| formula | space group | theory | remark | magnetic moment [μB per atom] |
|---|---|---|---|---|
| HfZrO4 | P21/c | r²SCAN+rVV10 | - | 0.00 |
| monoclinic Na₂ZrS₃ | No. 12 | r²SCAN+rVV10 | - | 0.00 |
| monoclinic Sc₄AuGa₃ | No. 6 | r²SCAN+rVV10 | the magnetic order is undecided | 0.05 |
| B2 RhGa | No. 221 | r²SCAN+rVV10 | - | 0.00 |
| hexagonal Ti₅GeN₄ | No. 194 | r²SCAN | - | 0.00 |
| rhombohedral Cu₃TaTeSe₃ | No. 160 | HSE06+D3 | - | 0.00 |
| tetragonal CaTm₂Ge₄O₁₂ | No. 125 | HSE | 4f moments left out | 0.00 |
| CuGa | Pnma | r²SCAN | - | 0.00 |